* H interstitial in 4:1:1 (In:Ga:Sn) amorphous In-Ga-Sn oxide, mean over O sites bonded to 3 In + 1 Sn: r2SCAN (remark: a learned potential made the glass; not checked against measurements) energy relative to the average O site, charge +1 0.25 eV